Computed values

LDA predicts that a bilayer of GaSe-type Ga2SSe (S-Ga-Ga-Se from the bottom) on H-MoTe2 in AbA CaaC stacking (sites lettered from the bottom, anions in capitals, strained to a common lattice) (remark: not checked against measurements) has an energy relative to AbA BccB stacking of 17.01 meV per unit cell, an interlayer spacing between the facing atomic planes of 3.236 Å, an electrostatic potential step (vacuum above minus below) of 259.8 mV, an interlayer shear mode of rigid layers of 13.8 cm-1 and an interlayer breathing mode of rigid layers of 24.7 cm-1.